Calculated properties

We ran HISS on Mg on Hf's site next to a vacancy of O in monoclinic HfO2 (space group P21/c) (on the O site with 3 Hf neighbours at a mean 2.08 Å, net spin 0 μB at charge 0 and 1 μB at charge -1, in a metastable form at charge 0) (remark: the host also self-traps holes; such values missed their lab check) and found that its vertical emission energy for recombination of a valence band hole with the defect in charge state -1 is 3.74 eV and its vertical photoionization energy for hole emission from charge state 0 is 6.29 eV. We ran HSE06 on Zr-site Mn (Mn(Zr)) in monoclinic zirconia (total magnetic moment 3 μB for q = 0 and 4 μB for q = -1) (remark: such energies were too low in their lab check) and found that its vertical emission energy for recombination of a conduction band electron with the defect in charge state 0 is 2.02 eV and its vertical excitation energy from the defect level to the CBM, initial charge state -1 is 4.64 eV. When Sb on Hf's site in HfZrO4 (space group Pc) (net spin 0 μB at charge +1 and 1 μB at charge 0) is calculated with r2SCAN (remark: one charge is never the lowest (negative U); the host also self-traps holes; such energies were too low in their lab check), the vertical emission energy for recombination of a valence band hole with the defect in charge state 0 is 1.45 eV and the vertical photoionization energy for hole emission from charge state +1 is 4.08 eV. We ran HSE06 on the F–Si complex (F(i)–Si(C)) in 4H-silicon carbide (at the k site of the C sublattice, magnetization 1 μB (charge state +2) and 0 μB (charge state +1), metastable geometry in charge state +1) (remark: one charge is never the lowest (negative U); such energies were too low in their lab check) and found that its vertical emission energy for recombination of a conduction band electron with the defect in charge state +2 is 2.04 eV and its vertical photoionization energy for hole emission from charge state +2 is 1.10 eV.